Calculated properties

| crystal | symmetry | system | theory | remark | E_b,n (classical, CC diagram, q = 0 before capture) [eV] | Marcus barrier for electron capture in charge state 0 [eV] |
|---|---|---|---|---|---|---|
| monoclinic HfO2 | P21/c | Br on O's site, on the O site with 3 Hf neighbours at a mean 2.08 Å, net spin 1 μB at charge 0 and 0 μB at charge -1 | DD-r2SCAN | such barriers missed their lab check, and real ones can be far lower | 0.00 | 0.01 |